Calculated properties

baddeleyite (ZrO$_{2}$), complex of Zr-site La and Zr-site Y, global-minimum configuration found for each charge state / HSE (remark: the pair may not be bound; it may have changed its form; not checked against measurements) / strain-induced shift in formation energy under -2% in-plane biaxial strain on (001), q = -2, E$_{F}$ = E$_{VBM}$: 812 meV